formula  symmetry  case  functional  remark  result
ZrNi₆Si₆  P6/mmm, No. 191  -  MACE-MPA-0 (machine-learned potential)  -  elastic stiffness coefficient c44 92.47 GPa; highest zone-center phonon frequency of the computed cell 441.0 cm⁻¹; isotropic Poisson ratio (VRH) 0.254; longitudinal wave speed cL in a polycrystal 7.141 km s⁻¹; S-wave velocity of the polycrystalline material 4.102 km s⁻¹; ΘD (elastic) 588.6 K
K₂AcLaS₄  P2/m, No. 10  zirconium substituting for lanthanum, 1 in 4  DFT (r2SCAN)  -  M_tot per cell 1 Bohr magnetons; maximum local spin moment 0.508 Bohr magnetons
fluorite-type CoSi₂  Fm3̄m, No. 225  chromium substituting for cobalt, 1 in 8  DFT-LDA  -  density of states within about 0.4 eV of the Fermi energy 0.380 states/eV per atom
AgCuTeO(100)  P4/nmm, No. 129  3.8 Å film  DFT-LDA  doubtful: it includes the strain energy of another functional's geometry  surface energy σ 0.55 J/m^2
In2Ga2AsSb3  P3m1  (11-20) surface, 6.6 Å film  r2SCAN+D3(BJ)  -  calculated direct band gap 0.803 eV
Pd₅Au₇  -  thin film exposing the (100) face, about 13 Å thick ({10-12} on the underlying hexagonal axes)  HISS  -  work function φ 5.23 eV
HfTi₂O₆  Cm, No. 8  neutral vacant titanium site (site 1 of 2), 36-atom cell  r2SCAN+rVV10  -  calculated largest energy gap near the Fermi level 1.795 eV; calculated energy gap between occupied and unoccupied states 0.499 eV
orthorhombic perovskite SrNbO₃(100)  -  11.3 Å film  DFT (r2SCAN)  -  work function φ 2.77 eV
Zr3V2C5  C2/m  neutral C vacancy (next to 1 V and 5 Zr), 30-atom cell, from the pure elements  hybrid DFT (HSE06)  doubtful: it includes the strain energy of another functional's geometry  formation energy 0.18 eV
Ti6PtTe2  P-62m  (10-10) surface, 18.7 Å film  DFT (PBEsol)  -  density of states within about 0.2 eV of the Fermi energy 1.135 states/eV per atom
NbVMn2  P4/mmm  (110) surface, 8.3 Å film  DFT (r2SCAN)  doubtful  surface energy σ 1.99 J/m^2
Co₂PtNi₂  I4/mmm, No. 139  -  PET-OMat-S (machine-learned potential)  -  K0 207 GPa
Pt₄NiCu₅(100)  C2/m, No. 12  13.0 Å film  DFT (PBEsol)  -  work function φ 5.04 eV
PdAuCu₄Al₆  I4/mmm, No. 139  -  DFT (r2SCAN)  -  formation energy from the elements -0.32 eV atom⁻¹
TaRu₅Si₄(110)  P4/mmm, No. 123  4.1 Å film  HISS  doubtful: it includes the strain energy of another functional's geometry  surface energy σ 2.40 J/m^2
Sr₂LaInTe₄  P2/m, No. 10  neutral vacant tellurium site (next to 1 In, 2 La and 3 Sr), 32-atom cell, from the pure elements  TM  doubtful: it includes the strain energy of another functional's geometry  formation energy 4.03 eV
SrAg₆As₂  P4/mmm, No. 123  -  hybrid DFT (HSE06)  -  density of states within about 0.4 eV of the Fermi energy 0.260 states/eV per atom
CdSiN₂(110)  I4̄2d, No. 122  16.9 Å film  DFT (r2SCAN)  -  ionization potential (IP) 5.73 eV
La₂SbTe₃  P4/nmm, No. 129  neutral vacant tellurium site (site 3 of 3), 24-atom cell, from the pure elements  LAK  doubtful: it includes the strain energy of another functional's geometry  formation energy 2.77 eV
FeNi₅(110)  P4/mmm, No. 123  3.5 Å film  DFT (PBEsol)  -  density of states within about 0.2 eV of the Fermi energy 1.504 states/eV per atom; spin polarization P close to the Fermi level -76.72 %; maximum local spin moment 2.963 Bohr magnetons
Nb₄Pt₅Sn₅  I4̄, No. 82  neutral niobium on the tin site (4-fold site), 28-atom cell, from the pure elements  hybrid DFT (HSE06)  doubtful: it includes the strain energy of another functional's geometry  formation energy 3.13 eV
TiZrSeO₅  Pm, No. 6  -  r2SCAN+D3(BJ)  -  net magnetic moment μ 0.01 μ_B/atom
Ge₃Si₅C₆  Cm, No. 8  neutral vacant silicon site (site 4 of 5), 42-atom cell  DFT (r2SCAN)  -  maximum change in position of a host atom 0.590 Å
LaYLu2O6  Pmn21  -  hybrid DFT (HSE06)  -  median optical transition energy 10.49 eV
Fe2Zr3Si4  C2/m  (010) surface, 3.9 Å film  DFT (r2SCAN)  -  surface energy σ 2.18 J/m^2
Cs₃AuO  P6₃/mmc, No. 194  neutral vacant cesium site, 30-atom cell  DFT (r2SCAN)  -  M_tot per cell 0.999 Bohr magnetons; maximum local spin moment 0.247 Bohr magnetons
Cs₂ScAgF₆(110)  Fm3̄m, No. 225  12.6 Å film  hybrid DFT (HSE06)  -  calculated E_gap 4.83 eV
V₆CrGe  Pm3̄, No. 200  neutral hydrogen interstitial, 32-atom cell  DFT-LDA  -  density of states within about 0.4 eV of the Fermi energy 0.912 states/eV per atom
Hf₅Te₄(110)  I4/m, No. 87  22.5 Å film  DFT (r2SCAN)  -  surface energy σ 0.53 J/m^2
fergusonite LuTaO₄  C2/c, No. 15  -  DFT (PBEsol)  -  electron band mass 1.52 m_e
MgLa2Rh3Ge4  P-4m2  -  DFT (r2SCAN)  -  density of states within about 0.4 eV of the Fermi energy 0.585 states/eV per atom
IrIn₂(110)  Fm3̄m, No. 225  8.9 Å film  PET-OMat-S (machine-learned potential)  -  surface energy σ 0.92 J/m^2